DFT results

Ti-Pd-Au compound TiPdAu₄ in No. 12
functional: DFT (r2SCAN)
average Bader volume per Ti atom: 10.0 Å^3
average Bader volume per Pd atom: 16.0 Å^3
average Bader volume per Au atom: 18.4 Å^3